When a top Si atom (originally bonded to 4 O) carrying 1 acac (the surface has 1 H on its O atoms) on amorphous SiO$_2$ containing 1.4 free OH per nm² (1.45 nm² supercell) is calculated with r2SCAN+rVV10 (remark: another Si also takes a fifth neighbour, which the equation doesn't show; one patch of a glass that a learned potential made; the site is in a strained three-membered ring; the surface is metastable, as it has a lower form), the outward displacement of the Si atom is -0.09 Å.